Simulation summary

Sc2Ti2CrAl3 (space group I-4m2, #119) by PET-OMat-S (machine-learned potential) → bulk modulus 98 GPa
ordered LaP0.2Sb0.8 (space group I4/mmm, #139) by PET-OMat-S (machine-learned potential) (remark: without LO-TO splitting) → top optical phonon 225 cm-1
Sn2CdS3 (space group I4/mmm, #139) by SCAN+rVV10 → calculated band gap 0.00 eV
YCu2Sn2 (space group P4/nmm, #129) by DFT (PBEsol) → volume 19.8 Å³/atom
In2CN2O2 (space group P63/mmc, #194) by HSE06 hybrid DFT → mean electron mass 0.42 m_e
PdCuAsO (space group P4/nmm, #129), (001) in-plane biaxial strain of +1.5% by DFT (PBEsol) → volume 16.5 Å³/atom
C4H4O2 (space group P21, #4), at p = 2 GPa by HSE06+BSE → binding energy of the lowest direct exciton 2.385 eV, energy of the lowest bright exciton 3.856 eV
Pt3Si (space group Pm-3m, #221) by RPA@PBEsol (remark: doubtful: it includes the strain energy of another functional's geometry) → energy of formation -0.32 eV/atom; vs measured: Pt3Si (phase not stated): formation enthalpy -211 kJ/mol, or -0.546 eV/atom (298 K)
PbMgSnS3 (space group P3m1, #156) by HSE06 hybrid DFT (remark: doubtful: it includes the strain energy of another functional's geometry) → energy of formation -0.75 eV/atom
Co4PtAl5 (space group P4/mmm, #123), (001) in-plane biaxial strain of -1.6% by r2SCAN meta-GGA → volume 11.7 Å³/atom
RePd5 (space group Cmmm, #65) by optB88-vdW → density of states within about 0.2 eV of the Fermi level 0.943 states/eV per atom
CsTl2TaSe4 (space group I-42m) by optB88-vdW (remark: doubtful) → hole mass (harmonic mean over directions) 0.670 m_e
Li2NiBr5 (space group Cm, #8), (010) in-plane biaxial strain of +1.6% by DFT (PBEsol) → largest spin moment on one atom 0.308 μB, energy relative to the unstrained cell 0.781 meV/atom, mean in-plane stress, positive in tension 0.351 GPa
Rb2SnPbAsBi (space group Cm, #8) by Hartree-Fock (remark: doubtful) → calculated band gap 3.76 eV
MoPtTe4 (space group P-6m2, #187) by rev-vdW-DF2 → density of states within about 0.2 eV of the Fermi level 0.422 states/eV per atom
CsTaAs2O8 (space group C2/m, #12) by DFT (PBEsol) → median energy of the optical transitions 8.332 eV
Pb3Zn4Te7 (space group Cm) by M05-2X → calculated band gap 3.28 eV
Rh2CuGe (space group Fm-3m) by SevenNet-0 (machine-learned potential) → shear modulus (Hill average) 22.64 GPa, Young's modulus (Hill average) 65.45 GPa, elastic constant C11 214.7 GPa, elastic constant C12 192.2 GPa, elastic constant C44 35.99 GPa, Poisson's ratio (Hill average) 0.445
Zr5Se4 (space group I4/m, #87), -2% uniaxial strain parallel to [110] by DFT (PBEsol) → volume 21.3 Å³/atom
MgBeZn4S6 (space group Cm) by r2SCAN meta-GGA → volume 19.1 Å³/atom
NbMo3 (space group Immm, #71) by r2SCAN meta-GGA → volume 16.2 Å³/atom
Hf5ZrO3 (space group R3) by MS-B86bl → energy of formation -1.66 eV/atom
ordered In0.8Ga0.2Sb (space group I-4, #82) by SevenNet-l3i5+D3(BJ) (machine-learned potential) → shear modulus (Hill average) 12.80 GPa, Young's modulus (Hill average) 34.85 GPa, elastic constant C11 56.73 GPa, elastic constant C12 33.37 GPa, elastic constant C13 35.83 GPa, elastic constant C33 53.98 GPa
Nb2WMo4 (space group Fmm2, #42), +2.4% uniaxial strain parallel to [010] by r2SCAN meta-GGA → volume 16.4 Å³/atom